r²SCAN-D4//ωB97X-D3(BJ) run on product complex of the gas-phase protolysis Rh(CH2CHCHCH2)Cp + CH3CH2OH → Rh(CH2CHCHCH2)(CH3CH2O) + CpH, S = 0 (remark: not checked against measurements) finished: ΔH(298 K) relative to separated reactants = 69.3 kJ/mol
HSE06 on r²SCAN geometries run on amorphous In-Ga-Zn-O (In:Ga:Zn = 1:2:1), O atom (bonded to 1 In, 1 Ga and 1 Zn; 2.78 Å from the defect) at an O vacancy with one H 2.3 Å away (charge -1; as H on metal; the missing O was bonded to 1 In, 2 Ga and 1 Zn; the metals nearest to the vacant site are Ga at 1.6 Å, In at 1.7 Å, Ga at 2.5 Å, Zn at 2.6 Å and In at 3.7 Å) (remark: such values missed their lab check; a learned potential made the glass; metals trap two of the electrons, and in HSE06 such forms are almost never as stable as charge +1) finished: oxygen-17 quadrupolar coupling C_Q = 4.31 MHz